Formula, Space group, Method, Result
MoSnSe4, "Pmmn, No. 59", r2SCAN+rVV10, density 6.191 g/cm³; mean distance to the nearest neighbour 2.582 Å; lattice constant a 3.479 Å; lattice constant b 12.46 Å; lattice constant c 6.567 Å; mean distance from Se to its 2 nearest neighbours 2.605 Å
Ta10CuPd, "P-1, No. 2", r2SCAN, density 15.82 g/cm³; mean distance to the nearest neighbour 2.791 Å; lattice constant a 5.424 Å; lattice constant b 6.728 Å; lattice constant c 6.982 Å; mean distance from Cu to its 14 nearest neighbours 3.003 Å
Y5AgSe2S2, "C2/m, No. 12", r2SCAN, density 5.530 g/cm³; mean distance to the nearest neighbour 2.805 Å; lattice constant a 13.56 Å; lattice constant b 3.970 Å; lattice constant c 9.991 Å; β of the conventional cell 120.2 °
TaWN2, Pc, r2SCAN, density 15.57 g/cm³; mean distance to the nearest neighbour 2.167 Å; lattice constant a 4.075 Å; lattice constant b 4.076 Å; lattice constant c 5.441 Å; β of the conventional cell 112.0 °